r2SCANh gives In7Ga24BN32 in P-43m a calculated VBM–CBM gap of 2.22 eV.
r2SCAN gives Cu16MgFe7Sn8Se32 in I-42m a formation energy per atom of -0.39 eV per atom.
r2SCAN predicts that ordered VW0.5Mo0.5 in Fm-3m has a r2SCAN full-QHA average linear CTE at 300 K of 6.6 10⁻⁶/K and an absolute ratio of negative- to positive-Grüneisen mode contributions to thermal expansion at 300 K, calculated with r²SCAN of 0.00 %.
r2SCAN gives the (1 0 3) surface of Zn3BeO4 in I-42m a γ_surf of 1.48 J m-2.
r2SCAN gives Pb16Zn4HfTi3Nb8O48 in Cm a formation energy per atom of -2.23 eV per atom.
r2SCAN+rVV10 predicts that PrRhI in P-3m1 has a shear elastic modulus of 16 GPa and a tensile modulus of 42 GPa.
the study of a defect in HSE06 (with r2SCAN's lattice and size correction) gives the Ti(La) defect in La2WO6 in Pmn21 an EC − ED (HSE06) of 2.03 eV and a HSE06 energy separation between the deepest defect level and the nearest band edge of 2.03 eV.
r2SCAN+rVV10 predicts that Ga4SnSb2Se in I-42m has a CB to CB+1 separation ΔE at the CBM k-point of 0.96 eV, a minimum energy spacing between the highest and second-highest valence bands near the band edge of 0.03 eV, a mh* along the lightest direction of 0.24 m_e, a maximum eigenvalue of the hole effective-mass tensor of 0.40 m_e, an energy separation between the VBM and the opposite-spin valence band edge of 0.00 eV and a separation ΔE between the top valence band and the next lower band at the hole band edge of 0.12 eV.